DFT results

| crystal | space group | method | result |
|---|---|---|---|
| SnTi3O8 | C222 | SCAN+rVV10 | V/N 12.0 Å³ per atom |
| WNb2 | I4/mmm | SCAN | near-Fermi-level density of states (DOS, window half-width ≈ 0.2 eV) 0.953 states/eV per atom; average band velocity magnitude at EF 5.275 10⁵ m/s |